With HSE06//r2SCAN+rVV10, we obtain for the reaction HF(g) → HF(surface, split or whole) on α-Al2O3(1-102) (initially bare) at a coverage of 4.1 HF/nm² (in-plane supercell area: 1.22 nm2) (remark: not checked against measurements) an average reaction energy from zero to this coverage of -2.03 eV and a mean energy of reaction for raising the coverage from 1.6 per nm² to this value of -2.03 eV.
With RPBE//r2SCAN+rVV10, we obtain for the reaction 1/2 Cl2(g) → Cl(surface) on ZrN(100) slab, initially bare, with Cl surface coverage of 14.3 atoms per square nanometre (in-plane supercell area: 0.84 nm2) (remark: not checked against measurements; a rebuilt layer, which a real surface needn't reach; its electronic state is in doubt; the slab may be too thin; this coverage is unstable against its neighbours, or a lower structure was missed) an average reaction energy from zero to this coverage of -1.89 eV and a mean energy of reaction for raising the coverage from 9.5 per nm² to this value of -1.34 eV.
With rev-vdW-DF2//r2SCAN+rVV10, we obtain for the reaction O(g) → O(surface) on initially bare GaAs(110), after adsorbing 13.3 O per nm² (1.35 nm² cell) (remark: r2SCAN+rVV10 missed its lab check on metals; a rebuilt layer, which a real surface needn't reach) an average reaction energy from zero to this coverage of -5.53 eV.
Calculations on the reaction H2S(g) → S(surface) + H2(g) on initially bare CoSi2(111), ending in a Si-Co-Si trilayer, after adsorbing 16.4 S per nm² (1.10 nm² cell) with r2SCAN+rVV10 (remark: not checked against measurements; a rebuilt layer, which a real surface needn't reach) yield an average reaction energy from zero to this coverage of -0.87 eV.
With RPBE//r2SCAN+rVV10, we obtain for the reaction O(g) → O(surface) on initially bare Ag(100), after adsorbing 3.0 O per nm² (1.33 nm² cell) (remark: r2SCAN+rVV10 missed its lab check) an average reaction energy from zero to this coverage of -3.25 eV.
Calculations on the reaction H(surface) + 1/2 Br2(g) → Br(surface) + 1/2 H2(g) on Ge(110), with one H on each top Ge atom, after replacing 6.6 H per nm² by Br (1.36 nm² cell) with r2SCAN+rVV10 (remark: this method missed its lab check on metals) yield an average reaction energy from zero to this coverage of -1.24 eV.
Calculations on the reaction HF(g) → HF(surface, split or whole) on reconstructed clean β-Si3N4(0001) surface after adsorption of 2.7 HF molecules per nm² (in-plane supercell area: 1.50 nm2) with RPBE//r2SCAN+rVV10 (remark: not checked against measurements; a rebuilt layer, which a real surface needn't reach; its edge-sharing tetrahedra may be unusually reactive) yield an average reaction energy from zero to this coverage of -3.48 eV and a mean energy of reaction for raising the coverage from 1.3 per nm² to this value of -3.32 eV.
With RPBE//r2SCAN+rVV10, we obtain for the reaction O(g) → O(surface) on clean Ta(110) surface after uptake of 3.3 O atoms/nm² (in-plane supercell area: 0.92 nm2) (remark: r2SCAN+rVV10 missed its lab check) an average reaction energy from zero to this coverage of -7.55 eV.
Calculations on the reaction 1/2 F2(g) → F(surface) on initially bare 4H-SiC(11-20), after adsorbing 3.7 F per nm² (1.07 nm² cell) with HSE06//r2SCAN+rVV10 (remark: r2SCAN+rVV10 missed its lab check on metals) yield an average reaction energy from zero to this coverage of -4.51 eV and a mean energy of reaction for raising the coverage from 1.9 per nm² to this value of -4.49 eV.
With r2SCAN+rVV10, we obtain for the reaction HCl(g) → HCl(surface, split or whole) on HCl-adsorbed rutile GeO2(110) (surface density 1.9 HCl nm⁻², no preadsorbed species) (in-plane supercell area: 1.07 nm2) (remark: not checked against measurements; sensitive to the slab's thickness) an average reaction energy from zero to this coverage of -1.84 eV and a mean energy of reaction for raising the coverage from 0.9 per nm² to this value of -1.85 eV.
With RPBE//r2SCAN+rVV10, we obtain for the reaction HF(g) → F(surface) + 1/2 H2(g) on initially bare Ru(10-10), after adsorbing 26.2 F per nm² (0.92 nm² cell) (remark: r2SCAN+rVV10 missed its lab check; a rebuilt layer, which a real surface needn't reach; its electronic state is in doubt; r2SCAN+rVV10's magnetism here may be an artefact) an average reaction energy from zero to this coverage of 0.57 eV.
With rev-vdW-DF2//r2SCAN+rVV10, we obtain for the reaction Br(g) → Br(surface) on InP(110) slab, initially bare, with Br surface coverage of 12.2 atoms per square nanometre (in-plane supercell area: 1.47 nm2) (remark: r2SCAN+rVV10 missed its lab check on metals; a rebuilt layer, which a real surface needn't reach) an average reaction energy from zero to this coverage of -2.52 eV.
With rev-vdW-DF2//r2SCAN+rVV10, we obtain for the reaction O(surface) + 2 HCl(g) → 2 Cl(surface) + H2O(g) on initially clean α-MoO3(010) slab in which 5.4 oxygen atoms per nm² have each been exchanged for 2 Cl (in-plane supercell area: 1.29 nm2) (remark: not checked against measurements; a rebuilt layer, which a real surface needn't reach; the slab may be too thin) an average reaction energy from zero to this coverage of -0.20 eV and a mean energy of reaction for raising the coverage from 3.1 per nm² to this value of -0.43 eV.
Calculations on the reaction HF(g) → HF(surface, split or whole) on GaN(0001) with 0.75 ML F (relative to top-layer Ga) and 3.8 HF nm⁻² adsorbed (in-plane supercell area: 1.05 nm2) with RPBE//r2SCAN+rVV10 (remark: not checked against measurements; a rebuilt layer, which a real surface needn't reach; the polar slab has an unscreened field) yield an average reaction energy from zero to this coverage of -0.91 eV and a mean energy of reaction for raising the coverage from 1.9 per nm² to this value of -0.91 eV.
Calculations on the reaction O(surface) + F2(g) → 2 F(surface) + 1/2 O2(g) on initially bare rutile-phase SnO2(110) with O replaced by F (2 F per O) at an areal density of 0.8 O nm⁻² (in-plane supercell area: 1.29 nm2) with RPBE//r2SCAN+rVV10 (remark: not checked against measurements; sensitive to the slab's thickness) yield an average reaction energy from zero to this coverage of -4.54 eV.
Calculations on the reaction 1/2 O2(g) → O(surface) on initially bare Si0.5Ge0.5(100), with buckled dimers (p(2×2)), after adsorbing 9.8 O per nm² (1.23 nm² cell) with r2SCAN+rVV10 (remark: this method missed its lab check on metals; a rebuilt layer, which a real surface needn't reach; one random arrangement of the alloy) yield an average reaction energy from zero to this coverage of -4.20 eV and a mean energy of reaction for raising the coverage from 6.5 per nm² to this value of -4.25 eV.
Calculations on the reaction N(surface) + 3 HCl(g) → 3 Cl(surface) + NH3(g) on initially bare VN(100), after replacing 6.0 N per nm² by 3 Cl each (in-plane supercell area: 0.67 nm2) with rev-vdW-DF2//r2SCAN+rVV10 (remark: not checked against measurements; a rebuilt layer, which a real surface needn't reach; its electronic state is in doubt) yield an average reaction energy from zero to this coverage of -1.40 eV and a mean energy of reaction for raising the coverage from 3.0 per nm² to this value of -0.47 eV.
Calculations on the reaction N(surface) + 3 HCl(g) → 3 Cl(surface) + NH3(g) on initially bare NbN(100), after replacing 2.6 N per nm² by 3 Cl each (in-plane supercell area: 0.78 nm2) with r2SCAN+rVV10 (remark: not checked against measurements) yield an average reaction energy from zero to this coverage of -3.63 eV and a mean energy of reaction for raising the coverage from 1.3 per nm² to this value of -3.25 eV.
Calculations on the reaction 1/2 S2(g) → S(surface) on clean Nb(110) surface after uptake of 13.0 S atoms/nm² (in-plane supercell area: 0.92 nm2) with r2SCAN+rVV10 (remark: this method missed its lab check; a rebuilt layer, which a real surface needn't reach) yield an average reaction energy from zero to this coverage of -3.55 eV and a mean energy of reaction for raising the coverage from 9.8 per nm² to this value of -2.98 eV.
With r2SCAN+rVV10, we obtain for the reaction Cl(g) → Cl(surface) on Cl adsorbed on clean Si(111)-2×2 (adatom and rest-atom structure), 1.3 atoms/nm² (in-plane supercell area: 1.53 nm2) (remark: this method missed its lab check on metals) an average reaction energy from zero to this coverage of -4.09 eV.
Calculations on the reaction 1/2 N2(g) → N(surface) on N-adsorbed NiSi(010) (14.2 atoms/nm² on the bare surface, Pnma setting with b shortest) (in-plane supercell area: 1.13 nm2) with RPBE//r2SCAN+rVV10 (remark: not checked against measurements; a rebuilt layer, which a real surface needn't reach; the starting surface has a lower form) yield an average reaction energy from zero to this coverage of -0.31 eV and a mean energy of reaction for raising the coverage from 10.6 per nm² to this value of -0.37 eV.
Calculations on the reaction O(surface) + 2 HF(g) → 2 F(surface) + H2O(g) on F-substituted anatase TiO2(001), with 10.9 O/nm² of the initially bare surface replaced by 2 F per O (in-plane supercell area: 1.28 nm2) with rev-vdW-DF2//r2SCAN+rVV10 (remark: not checked against measurements; a rebuilt layer, which a real surface needn't reach; the starting surface has a lower form) yield an average reaction energy from zero to this coverage of -1.32 eV and a mean energy of reaction for raising the coverage from 7.0 per nm² to this value of -0.67 eV.
Calculations on the reaction I(g) → I(surface) on TiN(100) slab, initially bare, with I surface coverage of 1.4 atoms per square nanometre (in-plane supercell area: 0.71 nm2) with r2SCAN+rVV10 (remark: not checked against measurements) yield an average reaction energy from zero to this coverage of -3.16 eV.
Calculations on the reaction O(surface) + F2(g) → 2 F(surface) + 1/2 O2(g) on initially clean monoclinic WO3(001) with 0.9 O per nm² each replaced by 2 F (in-plane supercell area: 1.08 nm2) with r2SCAN+rVV10 (remark: not checked against measurements) yield an average reaction energy from zero to this coverage of -4.10 eV.